Calculated properties

Task: estimate the r²SCAN+rVV10 result for Mo3CoP4 in Pnnm.
Answer: largest atomic magnetic moment 1.52 μ_B, magnetization 0.00 T, absolute spin polarisation at the Fermi level 0.00 % and FM stabilisation energy against the most favourable competing order -26 meV per magnetic atom

Task: estimate the r²SCAN+U result for TiW2O6 in Pbcn, #60.
Answer: largest atomic magnetic moment 0.87 μ_B, magnetization 0.00 T and FM stabilisation energy against the most favourable competing order -60 meV per magnetic atom

Q: What does r²SCAN+U+rVV10 give for Cu2CoSbO5 in C2/m?
A: The largest atomic magnetic moment is 2.62 μ_B, the magnetization is 0.00 T and the FM stabilisation energy against the most favourable competing order is -9 meV per magnetic atom.

Task: estimate the r²SCAN+U result for PrCuO3 in Pnma (remark: 4f moments left out).
Answer: largest atomic magnetic moment 0.81 μ_B, magnetization 0.00 T and FM stabilisation energy against the most favourable competing order -203 meV per magnetic atom